| Compound | Symmetry | System | Method | Remark | Result |
|---|---|---|---|---|---|
| Co5Ge3 | Cmmm | (110) surface, ending in CoGe over Co and, on the other side, ending in Co over Ge | r2SCAN meta-GGA | - | average surface energy 1.46 J m-2; average tensile surface stress (τ_11 + τ_22)/2 2.1 N/m |
| cesium sulphate | Pnma | Ba replacing Cs, site 4c at 0.01 0.25 0.2 | r²SCAN with HSE06 band edges | further charges may be stable | number of singly occupied orbitals in the +1 charge state 0.00; number of singly occupied orbitals in the 0 charge state 1 |
| double perovskite Sr2CaWO6(0 0 1) | P21/c | 2 O termination above CaW, from the bulk band edges | HSE06 hybrid DFT | - | ionization potential (IP) 6.8 eV |
| Ca5Ga2As6 | Pbam | Ge replacing As, site 4h at 0.02 0.41 0.5, in the growth that favours it most | r²SCAN with HSE06 band edges | further charges may be stable | charge-state +1 formation energy (E_F at the VB maximum) 0.48 eV; charge-state 0 formation energy (E_F at the VB maximum) 0.47 eV; charge-state -1 formation energy (E_F at the VB maximum) 0.93 eV |